Within PBEsol+DMFT, PdFeOTe (P4/nmm) is found to have a max. long-lived d moment (PM state) of 3.105 Bohr magnetons and an instantaneous d-shell moment (maximum over sites) of 3.248 Bohr magnetons.

Within PBEsol+DMFT, MoIr<sub>2</sub>Al (P4/mmm) is found to have a max. long-lived d moment (PM state) of 0.074 Bohr magnetons, an instantaneous d-shell moment (maximum over sites) of 1.762 Bohr magnetons and an effective mass enhancement of 1.074.

SnFe<sub>3</sub>Ge<sub>2</sub> (P6/mmm) (ε_[11-20] = -1%, uniaxial) was studied in PBEsol+DMFT, where its max. long-lived d moment (PM state) equals 1.238 Bohr magnetons, its instantaneous d-shell moment (maximum over sites) equals 2.030 Bohr magnetons and its effective mass enhancement equals 2.893.

Pb<sub>2</sub>Fe<sub>2</sub>OS<sub>2</sub>F<sub>2</sub> (I4/mmm) (ε<sub>biax</sub> = -3% in the (001) plane) was studied in PBEsol+DMFT, where its max. long-lived d moment (PM state) equals 3.742 Bohr magnetons and its instantaneous d-shell moment (maximum over sites) equals 3.782 Bohr magnetons.

Ti<sub>2</sub>W<sub>3</sub> (R-3m) was studied in PBEsol+DMFT, where its max. long-lived d moment (PM state) equals 0.188 Bohr magnetons, its instantaneous d-shell moment (maximum over sites) equals 1.610 Bohr magnetons and its effective mass enhancement equals 1.111.

Within PBEsol+DMFT, Ta<sub>3</sub>Pd<sub>2</sub> (I4/mmm) (ε<sub>biax</sub> = -2% in the (001) plane) is found to have a max. long-lived d moment (PM state) of 0.013 Bohr magnetons, an instantaneous d-shell moment (maximum over sites) of 0.803 Bohr magnetons and an effective mass enhancement of 1.007.

Within PBEsol+DMFT, YTi2N3 (I4/mmm) is found to have a max. long-lived d moment (PM state) of 0.130 Bohr magnetons, an instantaneous d-shell moment (maximum over sites) of 1.417 Bohr magnetons and an effective mass enhancement of 1.214.

Within PBEsol+DMFT, MnCoZn<sub>4</sub> (P4/mmm) (ε_[100] = -2%, uniaxial) is found to have a max. long-lived d moment (PM state) of 2.754 Bohr magnetons and an instantaneous d-shell moment (maximum over sites) of 3.076 Bohr magnetons.

V<sub>3</sub>Ru (Fm-3m) was studied in PBEsol+DMFT, where its max. long-lived d moment (PM state) equals 0.218 Bohr magnetons, its instantaneous d-shell moment (maximum over sites) equals 1.894 Bohr magnetons and its effective mass enhancement equals 1.247.

MgMnNi4Au2N2 (No. 139) was studied in PBEsol+DMFT (remark: not the ground state), where its max. long-lived d moment (PM state) equals 3.448 Bohr magnetons and its instantaneous d-shell moment (maximum over sites) equals 3.624 Bohr magnetons.

TiMo<sub>3</sub> (Fm-3m) was studied in PBEsol+DMFT, where its max. long-lived d moment (PM state) equals 0.080 Bohr magnetons, its instantaneous d-shell moment (maximum over sites) equals 1.768 Bohr magnetons and its effective mass enhancement equals 1.115.

VNiC (P-62m) (at the lattice parameters of TiNiC) was studied in PBEsol+DMFT, where its max. long-lived d moment (PM state) equals 0.342 Bohr magnetons, its instantaneous d-shell moment (maximum over sites) equals 1.852 Bohr magnetons and its effective mass enhancement equals 1.385.

HfNb<sub>3</sub>C<sub>4</sub> (Pm-3m) was studied in PBEsol+DMFT, where its max. long-lived d moment (PM state) equals 0.045 Bohr magnetons, its instantaneous d-shell moment (maximum over sites) equals 1.651 Bohr magnetons and its effective mass enhancement equals 1.050.

Zr<sub>2</sub>Nb<sub>2</sub>VN<sub>5</sub> (P3m1) was studied in PBEsol+DMFT, where its max. long-lived d moment (PM state) equals 0.113 Bohr magnetons, its instantaneous d-shell moment (maximum over sites) equals 1.694 Bohr magnetons and its effective mass enhancement equals 1.065.

Within PBEsol+DMFT, GaVO4 (Cmcm) is found to have a max. long-lived d moment (PM state) of 0.000 Bohr magnetons and an instantaneous d-shell moment (maximum over sites) of 1.474 Bohr magnetons.

Within PBEsol+DMFT, MnAlF<sub>5</sub> (Immm) (ε<sub>biax</sub> = +0.8% in the (100) plane) is found to have a max. long-lived d moment (PM state) of 4.929 Bohr magnetons and an instantaneous d-shell moment (maximum over sites) of 4.936 Bohr magnetons.

Within PBEsol+DMFT, CaCoOS (Cmc21) is found to have a max. long-lived d moment (PM state) of 2.781 Bohr magnetons and an instantaneous d-shell moment (maximum over sites) of 2.826 Bohr magnetons.

FeGe2 (I4/mcm) (-1.6% uniaxial strain along [001]) was studied in PBEsol+DMFT, where its max. long-lived d moment (PM state) equals 0.930 Bohr magnetons, its instantaneous d-shell moment (maximum over sites) equals 1.893 Bohr magnetons and its effective mass enhancement equals 2.653.

Zn<sub>2</sub>TiSnO<sub>6</sub> (R3) (at the lattice parameters of Zn<sub>2</sub>HfSnO<sub>6</sub>) was studied in PBEsol+DMFT, where its max. long-lived d moment (PM state) equals 0.027 Bohr magnetons and its instantaneous d-shell moment (maximum over sites) equals 1.156 Bohr magnetons.

LiScNiSi (F-43m) was studied in PBEsol+DMFT, where its max. long-lived d moment (PM state) equals 0.006 Bohr magnetons and its instantaneous d-shell moment (maximum over sites) equals 0.997 Bohr magnetons.

Within PBEsol+DMFT, V<sub>2</sub>Pt<sub>3</sub>Pd (Pmm2) is found to have a max. long-lived d moment (PM state) of 0.385 Bohr magnetons, an instantaneous d-shell moment (maximum over sites) of 1.958 Bohr magnetons and an effective mass enhancement of 1.302.

MnCuZn<sub>6</sub> (P4/mmm) (ε<sub>biax</sub> = -2% in the (001) plane) was studied in PBEsol+DMFT, where its max. long-lived d moment (PM state) equals 2.795 Bohr magnetons and its instantaneous d-shell moment (maximum over sites) equals 3.051 Bohr magnetons.

Co2CrSe4 (P-42m) was studied in PBEsol+DMFT, where its max. long-lived d moment (PM state) equals 1.026 Bohr magnetons, its instantaneous d-shell moment (maximum over sites) equals 2.083 Bohr magnetons and its effective mass enhancement equals 2.304.

Within PBEsol+DMFT, Sr2InRh3O8 (R3m) is found to have a max. long-lived d moment (PM state) of 0.021 Bohr magnetons and an instantaneous d-shell moment (maximum over sites) of 1.000 Bohr magnetons.